Task: estimate the r2SCAN+U result for Ba2MgFe2B2P4O18 [P1].
Answer: EFG tensor eigenvalue V_zz for Mg 1.87 ×10²¹ V/m², asymmetry parameter η of the Mg EFG tensor 0.83, magnitude of the Mg quadrupole coupling constant 9.02 MHz and frequency of the uppermost Mg NQR line 2.45 MHz

Q: What does r2SCAN+U give for FeU3(PO4)6 [R3]?
A: The EFG tensor eigenvalue V_zz for Fe is 0.101 ×10²¹ V/m² and the asymmetry parameter η of the Fe EFG tensor is 0.00.

Task: estimate the r2SCAN+rVV10 result for Ba6Pt2PI3 [C2/m].
Answer: EFG tensor eigenvalue V_zz for P 0.88 ×10²¹ V/m² and asymmetry parameter η of the P EFG tensor 0.03

Task: estimate the r2SCAN result for Cu3InSe4 [#121].
Answer: EFG tensor eigenvalue V_zz for In 0.41 ×10²¹ V/m², asymmetry parameter η of the In EFG tensor 0.00, magnitude of the In quadrupole coupling constant 7.65 MHz, frequency of the uppermost In NQR line 1.28 MHz, EFG tensor eigenvalue V_zz for Se 9.55 ×10²¹ V/m² and asymmetry parameter η of the Se EFG tensor 0.27